Calculated properties

WC predicts that YVO4 (I4_1/amd, #141) has a ΔE_f of -3.19 eV/atom.

HSE06@PBE predicts that the (010) face of SnGeS2 (Cm, #8) (5.9 Å film) has a calculated energy gap of 0.84 eV.

HSE06@PBE gives Zn at the Hg position in MgHgIn4S8 (F-43m, #216) (1 in 4) a calculated largest gap near E_F of 1.966 eV and a calculated HOMO-LUMO gap of 1.966 eV.

r2SCAN meta-GGA gives Fe at the Co position in CoNiGe2 (Pmc2_1, #26) (under +2% of biaxial strain in the (100) plane (on the ordered crystal's own axes), 12.5% Fe) a density of states N(E) averaged over approximately E_F ± 0.4 eV of 0.389 states/eV per atom, a spin polarization P close to the Fermi level of -16.25 %, a total magnetization of the cell of 4.467 Bohr magnetons and a maximum atom-resolved spin moment of 1.729 Bohr magnetons.